When Rb2CdZnF6 [Fm-3m] is calculated with PBEsol+D3, the volume per atom is 15.2 A^3/atom.
We ran MS1 on BaSr₂La [P4/mmm, No. 123] and found that its electronic DOS in a window of about ±0.2 eV centered on the Fermi energy is 1.378 states/eV per atom and its mean carrier speed at the Fermi energy is 1.847 10⁵ m/s.
When BaSrLi [I4mm, No. 107] is calculated with DFT (r2SCAN), the ρ_calc is 2.656 g/cm³, the average distance from each atom to its closest neighbor is 3.735 Å, the a is 4.349 Å, the c-axis lattice parameter is 15.33 Å and the avg. NN distance at the Li site (8 neighbors) is 3.765 Å.
When La₆SbPSe₄ [C2/m, No. 12] (with the lattice vectors of La₆AsPSe₄) is calculated with DFT (r2SCAN), the electronic DOS in a window of about ±0.4 eV centered on the Fermi energy is 0.467 states/eV per atom.